Simulation summary

At the transition-state theory on RPBE//r2SCAN+rVV10 level, the etch step (*CH2)(*O)2SiF + HF(g) → (*CH2)(*O)SiF2 + *OH (HF breaking the Si-O back bond; CH2 in place of one of the site's O neighbours) on hydroxylated (101) face of α-cristobalite (SiO<sub>2</sub>) bearing 4.9 Q³ silanols per nm² (in-plane cell area of 1.63 nm²) (remark: r2SCAN+rVV10 missed its lab check on barriers) shows a log10 of the rate of crossing the barrier in s⁻¹ (from the gas at 1 Torr, per free site, 250 °C) of -9.8, a log10 of the rate of crossing the barrier in s⁻¹ (from the gas at 1 Torr, per free site, 600 °C) of -4.9, a log10 of the rate constant of crossing the barrier in s⁻¹ (from the adsorbed state, 25 °C) of -15.1, a log10 of the rate constant of crossing the barrier in s⁻¹ (from the adsorbed state, 250 °C) of -3.2 and a log10 of the rate constant of crossing the barrier in s⁻¹ (from the adsorbed state, 600 °C) of 3.1.
According to transition-state theory on HSE06-D3(BJ)//r2SCAN+rVV10 with a ωB97M-V cluster correction, the reaction H(g) + Cl* → HCl(g) (abstraction by a radical) at a surface Si atom on Cl-covered Si(111) (1.15 nm² cell) (remark: r2SCAN+rVV10 missed its lab check on barriers) has a log10 of the rate of crossing the barrier in s⁻¹ (from the gas at 1 Torr, per free site, 400 °C) of 2.1, a log10 of the rate of crossing the barrier in s⁻¹ (from the gas at 1 Torr, per free site, 600 °C) of 3.1, a log10 of the rate of crossing the barrier in s⁻¹ (from the gas at 1 Torr, per free site, 800 °C) of 3.7 and a log10 of the rate of crossing the barrier in s⁻¹ (from the gas at 1 Torr, per free site, 1000 °C) of 4.1.
According to transition-state theory on rev-vdW-DF2//r2SCAN+rVV10, the reaction AsH3(g) → AsH2* + H* (dissociative adsorption; AsH2 goes to the Si atom and H to the Ge atom) at the two atoms of one dimer (bare Si and bare Ge) on Si(001)-(2×1):H surface, apart from the reacting sites (surface supercell of 2.36 nm²) (remark: r2SCAN+rVV10 missed its lab check on barriers) has a log10 of the rate of crossing the barrier in s⁻¹ (from the gas at 1 Torr, per free site, 400 °C) of 3.4, a log10 of the rate of crossing the barrier in s⁻¹ (from the gas at 1 Torr, per free site, 600 °C) of 3.2, a log10 of the rate of crossing the barrier in s⁻¹ (from the gas at 1 Torr, per free site, 800 °C) of 3.1, a log10 of the rate of crossing the barrier in s⁻¹ (from the gas at 1 Torr, per free site, 1000 °C) of 3.1, a log10 of the rate constant of crossing the barrier in s⁻¹ (from the adsorbed state, 400 °C) of 8.7 and a log10 of the rate constant of crossing the barrier in s⁻¹ (from the adsorbed state, 600 °C) of 9.6.